formula & system & theory & remark & result \\
\hline
MoOCl4* + H* → MoOCl3* + HCl* on Mo(110) (10.7 H/nm² precoverage) & in-plane cell area 1.12 nm² & harmonic transition-state theory on r2SCAN+rVV10//rev-vdW-DF2 & the same calculation in rev-vdW-DF2 missed its lab check on clean surfaces' barriers; an adsorbed state may be short-lived; it may split as it lands; the layer rearranges into a higher form than its reference, and a lower one may exist; only an estimate, as no saddle converged; may be too fast, as any rise to the separated fragments isn't counted & base-10 logarithm of the per-site forward rate constant in s⁻¹ at 200 °C and unit coverages -8.8; base-10 logarithm of the per-site forward rate constant in s⁻¹ at 300 °C and unit coverages -4.6; base-10 logarithm of the per-site forward rate constant in s⁻¹ at 400 °C and unit coverages -1.6 \\
reaction Ru(dmpd)2* + H* → Ru(dmpd)* + Hdmpd* on Ru(0001) & Hdmpd: 2,4-dimethyl-1,3-pentadiene, dmpd: 2,4-dimethylpentadienyl & harmonic transition-state theory on rev-vdW-DF2 & this method missed its lab check on barriers; the saddle is only one stage's, and another may be higher; DFT didn't follow the whole path & base-10 logarithm of the per-site forward rate constant in s⁻¹ at 200 °C and unit coverages 4.6; base-10 logarithm of the per-site forward rate constant in s⁻¹ at 300 °C and unit coverages 6.1; base-10 logarithm of the per-site forward rate constant in s⁻¹ at 400 °C and unit coverages 7.2; log10 of the reverse rate constant in s⁻¹ at 300 °C, per site at unit coverages -18.6 \\